Simulation summary

compound; space group; system; theory; remark; result
SrCu2O3; Pmmn; +0.8% biaxial strain in the (010) plane; LDA; -; "DOS within ~0.4 eV of E_F 0.299 states/eV per atom; strain-induced change in total energy 1.023 meV per atom; mean in-plane stress σ_∥ (positive = tensile) 1.495 GPa"
magnetite (ferroferric oxide); -; +4.5% shear strain between [110] and [001]; MS-PBEl; doubtful: the cells may be in different spin or electronic states, so their differences needn't come from the stated change; "DOS within ~0.4 eV of E_F 0.281 states/eV per atom; spin polarization ratio near the Fermi energy -90.32 %"
CuLaS3; #167; -; GGA-PBEsol; -; DOS within ~0.4 eV of E_F 0.400 states/eV per atom
In6PBi2Sb3; #8; +3% uniaxial strain along [001]; rev-vdW-DF2; -; DOS within ~0.4 eV of E_F 0.113 states/eV per atom
Pt2WMoNbSi6; #1; P1 order with 0% unlike pairs; r²SCAN; doubtful: the average over energy may be far from the value at the Fermi level itself, and can even change the other way; DOS within ~0.4 eV of E_F 0.441 states/eV per atom
Ru4UB; #191; -; GGA-PBEsol; -; "DOS within ~0.4 eV of E_F 1.442 states/eV per atom; spin polarization ratio near the Fermi energy 9.23 %; maximum local spin moment 1.335 Bohr magnetons"
CoTaSe5; #63; +0.75% uniaxial strain along [100]; r²SCAN+rVV10; -; "DOS within ~0.4 eV of E_F 0.577 states/eV per atom; strain-induced change in total energy 0.415 meV per atom; uniaxial stress (+ tensile, − compressive) 0.875 GPa"
Al6Cu5; #71; on the lattice of Pt5Al6; BEEF-vdW; -; DOS within ~0.4 eV of E_F 0.330 states/eV per atom
VTi3C2P2; #164; -; LDA; -; DOS within ~0.4 eV of E_F 0.457 states/eV per atom
TaMoN2; Pmm2; Pmm2 order with 50% unlike pairs; GGA-PBEsol; -; "DOS within ~0.4 eV of E_F 0.385 states/eV per atom; energy per atom referenced to the Pmm2-ordered phase with 17% unlike pairs -10.06 meV per atom"
ScCrO4; I41/amd; started as I41/amd; LAK; -; "DOS within ~0.4 eV of E_F 0.273 states/eV per atom; spin polarization ratio near the Fermi energy 99.94 %; maximum local spin moment 1.071 Bohr magnetons"
C20H20F6O4PS12; P-1; +1.5% uniaxial strain along [010]; TM; -; DOS within ~0.4 eV of E_F 0.068 states/eV per atom
HgMg2Se3; #12; -; r²SCAN; -; DOS within ~0.4 eV of E_F 0.198 states/eV per atom
InRh2Fe; #221; -; LDA; -; "DOS within ~0.4 eV of E_F 0.812 states/eV per atom; spin polarization ratio near the Fermi energy -62.80 %; maximum local spin moment 3.179 Bohr magnetons"
Al4MoNb3; #2; -; HSE; -; DOS within ~0.4 eV of E_F 0.527 states/eV per atom
RuMnTa4; #59; -; OFR2; -; DOS within ~0.4 eV of E_F 0.577 states/eV per atom